Computed values

We ran r2SCAN meta-GGA on Ca6SeS5 (space group C2/m) and found that its average on-site harmonic force constant for calcium is 87 N/m, its average on-site harmonic force constant for selenium is 100 N/m and its average on-site harmonic force constant for sulfur is 90 N/m.

We ran HSE06 hybrid DFT on tetragonal inverse spinel Zn2GeO4 and found that its high-frequency relative permittivity is 3.69, its n is 1.92, its n_max − n_min is 0.001, its reflectance R (hν < Eg) is 0.099 and its electronic polarizability is 8.21 Å³ per formula unit. Measurements on Zn2GeO4 (R-3) find a refractive index of 1.769 (at 589 nm, middle principal value).

When orthorhombic YbB2O4 (space group Pbcn, no. 60) is calculated with r2SCAN meta-GGA (remark: may be too low, without LO-TO splitting), the upper limit of the phonon spectrum is 1503 cm-1.

When monoclinic Li(O2)4 (space group P2/m, no. 10) is calculated with r2SCAN+rVV10, the rms displacement u_rms of Li along [100] at T = 298 K is 0.153 Å, the Li rms displacement from equilibrium along b, ⟨u_b²⟩^(1/2), at 298 K is 0.184 Å, the u_rms of Li along c at 298 K is 0.182 Å, the rms displacement u_rms of O along [100] at T = 298 K is 0.152 Å, the O rms displacement from equilibrium along b, ⟨u_b²⟩^(1/2), at 298 K is 0.186 Å and the u_rms of O along c at 298 K is 0.174 Å.